compound	space group	system	observed	theory	remark	result
TaW₄S₉Te	R3m, no. 160	neutral Vac_S center (site 6 of 9), 45-atom cell	-	r2SCAN+rVV10	-	density of electronic states g(E) within roughly 0.4 eV on either side of the Fermi level 0.102 states/eV per atom
La₂Ir₂Pt₂P₃	I-4m2, no. 119	-	-	HISS	-	density of electronic states g(E) within roughly 0.2 eV on either side of the Fermi level 0.238 states/eV per atom
Mg₅Y	P4/mmm, no. 123	(101) facet, 6.7 Å film	-	LDA	-	surface energy γ 0.95 J/m2
In₃PSb₂	Cm, no. 8	-	-	r2SCAN	-	volume 31.8 Å^3/atom
Na₃TaS₄	I-42m, no. 121	Ca_Na center (site 1 of 2), 1 in 15	-	PBEsol	doubtful: the moment doesn't fit the electron count, so bands are partly filled on this k-mesh	M_tot per cell 0.590 Bohr magnetons; highest spin magnetic moment among all atomic sites 0.066 Bohr magnetons
Y₃Pt₂Au₃	P31m, no. 157	neutral Pt_Au center, 24-atom cell, from the pure elements	-	PET-OMat-S (machine-learned potential)	-	formation enthalpy -0.29 eV
Nb₅Al₃	-	(101)-oriented slab, about 11 Å thick, with Hf for the outermost Nb	-	PBEsol	-	calculated energy gap 0.00 eV
IrCo₅	Cm, no. 8	(010) facet, 7.6 Å film	-	r2SCAN	-	density of electronic states g(E) within roughly 0.2 eV on either side of the Fermi level 0.778 states/eV per atom; spin polarization around the Fermi energy -59.49 %; highest spin magnetic moment among all atomic sites 2.120 Bohr magnetons
La₃AlO	Pm-3m, no. 221	N_O center, 1 in 8	-	HSE06	doubtful: it includes the strain energy of another functional's geometry	substitution energy E_sub 2.61 eV
RhCu₈	I4/mmm, no. 139	-	-	PBEsol	-	formation energy per atom 0.01 eV/atom
Mg₄Co	C2/c, no. 15	Fe_Co center, 1 in 6	-	HSEsol	-	density of electronic states g(E) within roughly 0.4 eV on either side of the Fermi level 0.325 states/eV per atom; spin polarization around the Fermi energy -10.55 %; M_tot per cell 9.778 Bohr magnetons; highest spin magnetic moment among all atomic sites 2.781 Bohr magnetons
Sr₄S₃	R-3m, no. 166	(10-11) facet, 7.3 Å film	-	PBEsol	-	surface energy γ 0.85 J/m2
In₂SbTe	P4/mmm, no. 123	(110) facet, 12.2 Å film	-	MS-B86bl	-	density of electronic states g(E) within roughly 0.2 eV on either side of the Fermi level 0.373 states/eV per atom
CoAl₂Si₂	C2/m, no. 12	(010) facet, 5.5 Å film	-	HISS	-	density of electronic states g(E) within roughly 0.2 eV on either side of the Fermi level 0.263 states/eV per atom
Pd₂Ni₁₂Ge₇	P-6, no. 174	neutral Ni_Ge center (site 1 of 3), 42-atom cell, from the pure elements	-	r2SCAN	-	formation enthalpy 2.01 eV
HfCoSi	Pnma, no. 62	-	-	HSE06	-	density of electronic states g(E) within roughly 0.4 eV on either side of the Fermi level 0.476 states/eV per atom
Ti₅In	P-62m, no. 189	(10-10) facet, 8.7 Å film	-	HSE06	doubtful: it includes the strain energy of another functional's geometry	surface energy γ 2.31 J/m2
HfSn₂S₃Se₃	R3, no. 146	2D slab, 3 layers	-	HSE06+D3	-	calculated direct band gap 1.452 eV
Lu2Pt	Pnma	(010) surface, 9.2 Å film	-	vdW-DF-C09	-	density of electronic states g(E) within roughly 0.2 eV on either side of the Fermi level 0.895 states/eV per atom
Pb₆S₂SeTe₃	C2/m, no. 12	-	-	r2SCAN+rVV10	doubtful	harmonic mean of the directional hole effective masses 0.125 mₑ
TaRhP	Pnma, no. 62	(010) facet, 7.5 Å film	bulk TaRhP (C37 (Co2Si type), Pnma): band gap = 0 eV (a metal, no gap)	TASK	-	calculated energy gap 0.00 eV
SrRu2GeAs	I4mm	(100) surface, 8.5 Å film	-	MS-PBEl	-	density of electronic states g(E) within roughly 0.2 eV on either side of the Fermi level 0.743 states/eV per atom
BaFeCoP2	I-4m2	neutral Co vacancy, 25-atom cell	-	PBEsol	-	density of electronic states g(E) within roughly 0.4 eV on either side of the Fermi level 0.548 states/eV per atom
GaSe₂	P-1, no. 2	-	-	HSE06+D3	-	calculated energy gap 1.37 eV